Simulation summary

PBEsol run on Y3PTe2 (P-3m1), (10-10) surface, 7.1 Å film finished: surface energy = 1.2 J/m2
r²SCAN+rVV10 run on hexagonal Sn₅Cu₆Au (No. 187), neutral vacancy on the Sn sublattice (V_Sn) (site 3 of 3), 36 atoms per supercell, pure elements as reference finished: formation energy = 1.7 eV
PBEsol run on tetragonal Zn₂Ag₂Ca(100) (No. 139), 6.2 Å slab finished: work function = 3.7 eV
PBEsol run on alpha-lanthanum metaborate, H substituting for O (H_O) (site 1 of 3), sublattice concentration 1/36 finished: net spin moment of the cell = 1 μB, largest spin moment on one atom = 0.123 μB
vdW-DF-C09 run on Hf3Zr2S6Se4 (Cm) (remark: doubtful) finished: electron effective mass = 0.57 m_e
r²SCAN+D4 run on Sr2InSbO6 (C2/m), neutral Sr vacancy, 30-atom cell finished: net spin moment of the cell = 2 μB, largest spin moment on one atom = 0.354 μB
r2SCAN run on CaFeNiAs2, (100) film, about 8 Å thick, with Sb for the outermost As (remark: doubtful) finished: work function = 4.2 eV
r²SCAN+rVV10 run on cubic barium calcium tungstate(110), 8.9 Å slab finished: electron affinity = 2.7 eV
optB88-vdW run on monoclinic Sc₂GeO₅ (No. 15), neutral vacancy on the O sublattice (V_O) (site 5 of 8), 48-atom host supercell finished: calculated widest gap near the Fermi level = 3.091 eV, calculated gap between filled and empty levels = 3.091 eV
PET-MAD-S 1.6 (machine-learned potential) run on ZrRuAl (Cmcm) finished: lowest optical phonon at the zone centre (negative if imaginary) = 126.6 cm⁻¹
PET-OMat-S (machine-learned potential) run on tetragonal IrNbTa₂ (No. 131), neutral Ta-on-Ir antisite (Ta_Ir), 32 atoms per supercell, pure elements as reference finished: formation energy = 1.9 eV
r2SCAN run on Mg2Rh2Si (P4/mbm), (100) surface, 6.1 Å film finished: calculated band gap = 0.0 eV
PBEsol run on monoclinic Ta₂BaSe₃S₃ (No. 8) (remark: doubtful) finished: electron effective mass = 1.01 m_e
HISS run on SrRh2Sn2 (I4/mmm), (100) surface, 8.8 Å film finished: work function = 3.9 eV
LDA run on NiCu3 (I4/mmm), neutral H interstitial, 32-atom cell finished: density of states within about 0.4 eV of the Fermi level = 0.529 states/eV per atom
LDA run on orthorhombic Al₄GaP₄As (No. 44) (remark: doubtful: it includes the strain energy of another functional's geometry) finished: formation energy = -0.5 eV/atom